First-principles data

Task: estimate the PBEsol result for a substitutional gold impurity at the copper site (site 5 of 5) in Al3Cu8Ni (space group C2, #5) (1/32 substitution).
Answer: substitution energy -0.08 eV

Task: estimate the PET-MAD-S 1.6 (machine-learned potential) result for a substitutional bismuth impurity at the silicon site (next to 2 Co and 2 Ni) in Co3NiSi8 (space group P4/mmm, #123) (1/32 substitution).
Answer: substitution energy 3.44 eV

Q: What does r2SCAN+rVV10 give for Ge substituting for Ga in In2GaP2Sb (space group Imm2) (1 in 5)?
A: The substitution energy is 1.58 eV.

Q: What does optB88-vdW give for a substitutional antimony impurity at the selenium site (site 1 of 7) in Mo3Se7TaTe (space group P1, #1) (1/14 substitution) (remark: doubtful: it includes the strain energy of another functional's geometry)?
A: The substitution energy is 1.94 eV.

Q: What does OFR2 give for a substitutional chromium impurity at the lithium site (site 1 of 2) in Föppl-structure LiO (1/36 substitution) (remark: doubtful: it includes the strain energy of another functional's geometry)?
A: The substitution energy is 1.18 eV.

Q: What does OFR2 give for a substitutional tungsten impurity at the niobium site in delta′-NNb (space group P63/mmc, #194) (1/18 substitution) (remark: doubtful: it includes the strain energy of another functional's geometry)?
A: The substitution energy is 2.10 eV.

Task: estimate the vdW-DF-cx result for a substitutional selenium impurity at the tungsten site in wolframite-type MgO4W (1/8 substitution) (remark: doubtful: it includes the strain energy of another functional's geometry).
Answer: substitution energy 9.18 eV

Task: estimate the r2SCAN+D3(BJ) result for a substitutional titanium impurity at the scandium site (site 2 of 2) in S2Sc6Se3Si (space group C2/m, #12) (1/18 substitution) (remark: doubtful: it includes the strain energy of another functional's geometry).
Answer: substitution energy 1.47 eV

Task: estimate the SCAN+rVV10 result for a substitutional gallium impurity at the titanium site in tetragonal O4TiZn2 (1/4 substitution) (remark: doubtful: it includes the strain energy of another functional's geometry).
Answer: substitution energy 5.74 eV

Task: estimate the r2SCAN+D3(BJ)-ATM result for a substitutional germanium impurity at the antimony site (next to 3 Ga and 1 In) in ordered In0.25Ga0.75P0.25Sb0.75 (space group P1, #1) (1/12 substitution) (remark: doubtful: it includes the strain energy of another functional's geometry).
Answer: substitution energy 0.52 eV

Q: What does MACE-MPA-0 (machine-learned potential) give for a substitutional carbon impurity at the nitrogen site (site 3 of 3) in Al2Ga4N5P (space group R3, #146) (1/10 substitution)?
A: The substitution energy is 2.40 eV.

Q: What does r2SCAN give for a substitutional germanium impurity at the copper site in CuAu-type CuInS2 (1/8 substitution)?
A: The substitution energy is 2.68 eV.

Task: estimate the PET-OMAD-S (machine-learned potential) result for Ge substituting for As (next to 4 In) in In6GaP4As3 (space group Cm) (1 in 9).
Answer: substitution energy 1.17 eV

Task: estimate the MACE-MPA-0 (machine-learned potential) result for Bi substituting for Al in B2 PdAl (space group Pm-3m) (1 in 16).
Answer: substitution energy 2.57 eV

Q: What does SevenNet-0 (machine-learned potential) give for a substitutional magnesium impurity at the lead site in Pb3Th5 (space group P63/mcm, #193) (1/12 substitution)?
A: The substitution energy is 0.89 eV.

Task: estimate the PBEsol result for Zn substituting for Cu in Y3Cu4Si4 (space group C2/m) (1 in 12).
Answer: substitution energy 0.11 eV